- MgF2(110) [P42/mnm]/CdGeAs2(101) [I-42d] junction: r2SCAN+rVV10 work of separation W_sep 0.387 J m⁻², d_min (film–substrate) 2.39 Å, interfacial dipole shift -0.0190 eV
- NbN(10-12) [P-6m2]/Ga2O3(100) [C2/m] junction, lattice match 2: r2SCAN+rVV10 (remark: this method failed a lab check: work of separation) work of separation W_sep 2.76 J m⁻²
- RbCaF3(100) [Pm-3m]/ZnIn2Te4(100) [I-4] junction: r2SCAN+rVV10 work of separation W_sep 0.172 J m⁻², d_min (film–substrate) 2.93 Å, interfacial dipole shift -0.105 eV
- Au(111) [Fm-3m]/Ge2ON2(100) [Cmc21] junction: r2SCAN+rVV10 (remark: this method failed a lab check: work of separation) work of separation W_sep 1.78 J m⁻²
- GaAs(111)B [F-43m]/La2O3(0001) [P-3m1] junction: r2SCAN+rVV10 work of separation W_sep 0.943 J m⁻², d_min (film–substrate) 1.82 Å, interfacial dipole shift 0.998 eV
- Pt2Ge(10-10) [P-62m]/TiSi(001) [Pnma] junction: r2SCAN+rVV10 work of separation W_sep 3.98 J m⁻², d_min (film–substrate) 2.26 Å, contact potential difference 1.14 eV
- NiGe(011) [Pnma]/CdS(10-10) [P63mc] junction: r2SCAN+rVV10 (remark: this method failed a lab check: work of separation) work of separation W_sep 0.817 J m⁻²
- Im-3m W(110) on C2/m ZnV2O6(201): r2SCAN+rVV10 (remark: this method failed a lab check: work of separation) work of separation W_sep 2.59 J m⁻²